First-principles data

1. InGaV2O6 (space group C2/m): r2SCAN+U (remark: the magnetic order is undecided) net spin moment 0.1 μ_B/atom
2. trigonal YRh3In2 (space group P-3m1, no. 164): r2SCAN bulk modulus B 150 GPa
3. tetragonal FeGa(110) surface (space group P4/mmm, no. 123): r2SCAN specific surface energy 1.4 J/m^2
4. Co3Se4 (space group C2/m), j: 0.7, double counting: fixed, bands: r2scan, kelvin: 600: r2SCAN+DMFT at 600 K with J = 0.7 eV and a fixed double counting, paramagnetic DMFT spectral gap in the paramagnetic state 0.0 eV, DMFT long-time local moment along one axis in the paramagnetic state, maximum over sites 0.70 μ_B, maximum instantaneous local moment along a single axis (DMFT) 1.45 μ_B
5. ZnGaAlAs2S (space group P3m1): HSE06 theoretical E_gap 1.7 eV
6. trigonal VSb2O6 (space group P-31m, no. 162): r2SCAN+U bulk modulus B 140 GPa
7. orthorhombic NdFeTe3 (space group Pnma, no. 62): HSE06+D3 (remark: 4f levels left out) theoretical E_gap 0.0 eV
8. tetragonal FeCrF7 (space group I4/m, no. 87): r2SCAN+U+rVV10 bulk modulus B 49 GPa
9. orthorhombic perovskite SrPbO3: r2SCAN electronic part of the relative permittivity at the r²SCAN level 5.63
10. Cs2Au3 (space group Immm), (100) surface: r2SCAN specific surface energy 0.2 J/m^2
11. rhombohedral Zr6MnRu3Al2O2(10-14) surface (space group R-3m, no. 166): PBEsol specific surface energy 2.2 J/m^2
12. tetragonal MgCdZn2O4 (space group I-42m, no. 121): G0W0 from HSE06 minimum direct G0W0 band gap (HSE06 starting point) 3.43 eV, excess of the smallest direct quasiparticle bandgap over the fundamental one in one-shot GW from HSE06 0.00 eV
13. MgFeGa (space group C2/m): r2SCAN (remark: the magnetic order is undecided) net spin moment 0.0 μ_B/atom
14. monoclinic Ag2ZnCoS3 (space group Cc, no. 9): HSE06+D3 average volume per atom 19 Å³/atom
15. SrTaSO7 (space group Cm): r2SCAN (remark: the magnetic order is undecided) net spin moment 0.1 μ_B/atom
16. orthorhombic YTaN (space group Cmcm, no. 63): r2SCAN net spin moment 0.0 μ_B/atom
17. RuO2 (space group Pa-3): r2SCAN bulk modulus B 267 GPa; vs expt.: bulk modulus 399 GPa (cubic Pa-3)
18. orthorhombic Y3SbO7 (space group Amm2, no. 38): r2SCAN+rVV10 crystal density 5.71 g/cc, energy of cohesion 6.51 eV/atom
19. Co2MnO3 (space group Cmc21): r2SCAN+U average volume per atom 12 Å³/atom
20. CuSnP (space group P-3m1): r2SCAN+rVV10 average volume per atom 19 Å³/atom
21. orthorhombic Cd2CoO4 (space group Fddd, no. 70): r2SCAN net spin moment 0.0 μ_B/atom
22. monoclinic Sc2TiN2 (space group P21/m, no. 11): r2SCAN average volume per atom 13 Å³/atom
23. MnFe2Al2 (space group I4mm), (110) surface: r2SCAN specific surface energy 1.7 J/m^2
24. orthorhombic YCu4In (space group Cmmm, no. 65): the RPA on formation and cohesion (on r2SCAN's orbitals) (remark: from fcc In) RPA formation energy -0.23 eV/atom
25. hexagonal CrNb2N3 (space group P-62m, no. 189): r2SCAN net spin moment 0.0 μ_B/atom
26. monoclinic YReNSeF2 (space group C2/m, no. 12): r2SCAN+rVV10 average volume per atom 17 Å³/atom
27. monoclinic LaBi3O6 (space group Cm, no. 8), NSP calculation: r2SCAN+rVV10 theoretical E_gap 2.9 eV
28. monoclinic Ba2CuInS4 (space group P21/c, no. 14): PET-MAD, harmonic, on a structure that the potential relaxed and DFT didn't wavenumber of the lowest-lying q = 0 optical phonon computed with an ML potential (negative for an unstable mode) 29 cm⁻¹, ML-potential frequency of the top Gamma-point phonon excluding the LO shift 348 cm⁻¹, lowest phonon frequency at cell-doubling wavevectors from a machine-learning potential (negative if imaginary) 21 cm⁻¹, MLIP minimum phonon frequency ω_min (negative if imaginary, otherwise 0) 0 cm⁻¹, phonon ω_max (MLIP) 350 cm⁻¹, average vibrational frequency calculated with a machine-learned force field 155 cm⁻¹
29. triclinic MnRhO2(SeO3) (space group P-1, no. 2): r2SCAN+U+rVV10 crystal density 5.53 g/cc, energy relative to the most stable decomposition products 102 meV atom⁻¹, electronic density of states at the Fermi level N(EF) 0.18 per eV per atom
30. tetragonal ThMn2Si2 (space group I4/mmm, no. 139): r2SCAN theoretical E_gap 0.0 eV
31. rhombohedral LiBeAlO3 (space group R3m, no. 160): r2SCAN formation energy -2.9 eV/atom
32. monoclinic Ru3Au5 (space group C2/m, no. 12): r2SCAN net spin moment 0.0 μ_B/atom